HSE06 gives the (100) surface plane of Ag2 Ru1 V1 [P4/nmm] (film 8.8 angstroms in thickness) (remark: doubtful: it includes the strain energy of another functional's geometry) a surface energy of 1.74 J/m².